First-principles data

## amorphous InGaZnO<sub>4</sub> quenched at 3 K/ps, O atom (bonded to 3 In and 1 Ga; 3.30 Å from the defect) at interstitial H (charge -1; as a hydroxyl; nearest metals Ga at 2.4 Å, In at 2.4 Å, Zn at 2.4 Å, In at 2.7 Å and Ga at 3.4 Å)
HSE06 on r2SCAN geometries results
remark: such values missed their lab check; a learned potential made the glass; metals trap two of the electrons, and in HSE06 such forms are almost never as stable as charge +1; includes a lasting rearrangement of the glass
oxygen-17 quadrupolar coupling C_Q: 3.60 MHz